{"formula": "LaSc2NSe2", "sg": "P-3m1, #164", "xc": "HISS", "volume [Å³/atom]": 18.9}
{"formula": "Li2InI3", "sg": "P-4m2, #115", "case": "at 4 GPa", "xc": "DFT (PBEsol)", "volume [Å³/atom]": 28.0}
{"formula": "Zr4P2Se3S", "sg": "Pm, #6", "xc": "rVV10", "volume [Å³/atom]": 22.5}
{"formula": "Mg2LaAg", "sg": "F-43m, #216", "xc": "DFT-LDA", "volume [Å³/atom]": 22.7}
{"formula": "Pd5Cu", "sg": "P4/mmm", "xc": "HISS", "volume [Å³/atom]": 14.5}
{"formula": "Cu4TiS4", "sg": "I-42m, #121", "xc": "BLYP", "volume [Å³/atom]": 18.9}
{"formula": "Mg3Sc3Au2", "sg": "P-62m, #189", "xc": "MS-PBEl", "volume [Å³/atom]": 21.8}
{"formula": "LaSeAt", "sg": "R-3m, #166", "xc": "PET-MAD-S 1.6+D3(BJ) (machine-learned potential)", "volume [Å³/atom]": 38.5}
{"formula": "AgAlSiSe4", "sg": "I-4, #82", "xc": "DFT-LDA", "volume [Å³/atom]": 22.8}
{"formula": "B2NP", "sg": "R3m, #160", "case": "under biaxial strain of -0.75% in the (0001) plane", "xc": "r2SCAN meta-GGA", "volume [Å³/atom]": 8.6}
{"formula": "Na2CdZn3AlGaTe8", "sg": "P1", "xc": "MACE-MPA-0 (machine-learned potential)", "volume [Å³/atom]": 33.4}
{"formula": "CaLuZn", "sg": "I4mm, #107", "xc": "SevenNet-l3i5 (machine-learned potential)", "volume [Å³/atom]": 26.9}
{"formula": "CaNiCuSi", "sg": "P-6m2, #187", "xc": "r2SCAN meta-GGA", "volume [Å³/atom]": 17.2}
{"formula": "stannite Cu2ZnGeS4", "sg": "I-42m", "xc": "r2SCANh", "volume [Å³/atom]": 18.5}
{"formula": "NiAg3", "sg": "Pm-3m", "xc": "r2SCAN meta-GGA", "volume [Å³/atom]": 15.5}
{"formula": "TiTaWAl", "sg": "F-43m, #216", "xc": "DFT (PBEsol)", "volume [Å³/atom]": 16.1}
{"formula": "V4Ni", "sg": "C2/m, #12", "case": "under biaxial strain of +3% in the (001) plane", "xc": "PET-OMat-S (machine-learned potential)", "volume [Å³/atom]": 13.2}
{"formula": "ordered Ge0.625Si0.375", "sg": "R3m, #160", "case": "uniaxially strained by -1.2% along [11-20]", "xc": "GFN1-xTB (tight binding)", "volume [Å³/atom]": 23.3}
{"formula": "In5Ga2N7", "sg": "I-4m2, #119", "xc": "r2SCAN meta-GGA", "volume [Å³/atom]": 14.3}
{"formula": "ordered ZnSe0.25Te0.75", "sg": "P4/mmm, #123", "xc": "HISS", "volume [Å³/atom]": 22.4}
{"formula": "Zr3P2O3", "sg": "Cmcm, #63", "xc": "r2SCAN+D3(BJ)-ATM", "volume [Å³/atom]": 17.6}
{"formula": "Sr2BiCl2", "sg": "I4/mmm, #139", "xc": "DFT (PBEsol)", "volume [Å³/atom]": 31.2}
{"formula": "YSc3In2N6", "sg": "P3m1, #156", "case": "under biaxial strain of +4.5% in the (10-10) plane", "xc": "r2SCAN+D3(BJ)-ATM+SOC", "volume [Å³/atom]": 13.1}
{"formula": "FePdPt2", "sg": "P4/mmm, #123", "xc": "DFT (PBEsol)", "volume [Å³/atom]": 14.2}
{"formula": "CdZn5S4Te2", "sg": "P3m1, #156", "xc": "r2SCANh", "volume [Å³/atom]": 23.4}
{"formula": "Co4HfGa3", "sg": "Im-3m", "xc": "HSE06 hybrid DFT", "remark": "doubtful", "volume [Å³/atom]": 13.9}
{"formula": "BeZn4Se2Te3", "sg": "Cm, #8", "case": "at 3 GPa", "xc": "HSE06 hybrid DFT", "volume [Å³/atom]": 24.0}
{"formula": "HgCd4S2Se3", "sg": "R3m, #160", "xc": "PET-OMat-S (machine-learned potential)", "volume [Å³/atom]": 28.5}
{"formula": "Mo2WRh5", "sg": "Amm2", "xc": "r2SCAN meta-GGA", "volume [Å³/atom]": 14.3}
{"formula": "YPd5Sb", "sg": "P4/mmm, #123", "xc": "DFT (PBEsol)", "volume [Å³/atom]": 17.6}
{"formula": "NiCu4Sn", "sg": "F-43m, #216", "xc": "r2SCAN meta-GGA", "volume [Å³/atom]": 13.0}
{"formula": "Cu2In2SSe3", "sg": "C2, #5", "xc": "DFT-LDA", "volume [Å³/atom]": 22.6}